DFT results

gaseous CFBr⁻ (doublet, anion of: bromofluoromethylene) was studied in ωB97X-D3(BJ), where its Hirshfeld partial charge on carbon equals -0.34 e, its Hirshfeld partial charge on fluorine equals -0.17 e, its Hirshfeld partial charge on bromine equals -0.49 e, its Hirshfeld spin population on the C atom equals 0.83, its Hirshfeld spin population on the F atom equals 0.12 and its Hirshfeld spin population on the Br atom equals 0.05.

Within harmonic transition-state theory on r²SCAN+rVV10//rev-vdW-DF2, the reaction cyclo[CH2CH2CH2CH2CH2CH2]* → cyclo[CH2CH2CH2CH2CH2CH]* + H* on Si-terminated Mo5Si3(110) (remark: the same calculation in rev-vdW-DF2 missed its lab check on barriers; no saddle was found on the path) is found to have a log10 of the rate constant of the forward reaction in s⁻¹ at 200 °C of 2.0, a log10 of the rate constant of the forward reaction in s⁻¹ at 300 °C of 3.9, a log10 of the rate constant of the forward reaction in s⁻¹ at 400 °C of 5.2, a log₁₀(k_−1/s⁻¹), reverse step, per site with θ = 1 for each reacting adsorbate, T = 300 °C of 2.1 and a log10 of the fraction of gas-phase collisions with the surface that lead to reaction at 300 °C of -7.1.